Q: What does r²SCAN+rVV10 give for CdI2-type Zn(OH)2?
A: The mass per unit volume is 4.18 g/cm3, the energy relative to competing phases is 17 meV atom⁻¹ and the atomisation energy per atom is 3.70 eV per atom.
In experiments on it, the density is 4 g/cm³ (CdI2 type (C6), high-pressure form, powder, synthesised above 120 kbar at 400 C).

Task: estimate the DFT (r2SCAN) result for Eu2PBr (space group R-3m).
Answer: mass per unit volume 5.91 g/cm3, energy relative to competing phases -51 meV atom⁻¹, atomisation energy per atom 4.09 eV per atom and DOS(EF) 0.36 per eV per atom

Task: estimate the DFT (r2SCAN) result for Ti2Cd5Zn2B2 (space group P-6m2).
Answer: mass per unit volume 7.54 g/cm3, energy relative to competing phases 60 meV atom⁻¹, atomisation energy per atom 3.05 eV per atom and DOS(EF) 0.29 per eV per atom

Q: What does DFT (r2SCAN) give for FeMo2O6 (space group No. 136)?
A: The mass per unit volume is 5.93 g/cm3, the energy relative to competing phases is 28 meV atom⁻¹, the atomisation energy per atom is 5.63 eV per atom and the DOS(EF) is 0.21 per eV per atom.

Q: What does DFT (r2SCAN) give for SO3 (space group No. 9)?
A: The mass per unit volume is 2.39 g/cm3, the energy relative to competing phases is 17 meV atom⁻¹ and the atomisation energy per atom is 3.97 eV per atom.
When SO3 (phase not stated) is measured, the density is 2.29 g/cm³ (298 K) and the cohesive energy is 1480.8 kJ/mol (298 K).

Q: What does r²SCAN+rVV10 give for CrB2O4F2 (space group Cm)?
A: The mass per unit volume is 3.85 g/cm3, the energy relative to competing phases is 160 meV atom⁻¹ and the atomisation energy per atom is 5.74 eV per atom.

Task: estimate the DFT (r2SCAN) result for Fe6NiAu (space group No. 139).
Answer: mass per unit volume 9.76 g/cm3, energy relative to competing phases 121 meV atom⁻¹, atomisation energy per atom 4.43 eV per atom and DOS(EF) 0.68 per eV per atom

Q: What does DFT (r2SCAN) give for Cs2TlF5 (space group No. 123)?
A: The mass per unit volume is 4.82 g/cm3, the energy relative to competing phases is 30 meV atom⁻¹ and the atomisation energy per atom is 3.53 eV per atom.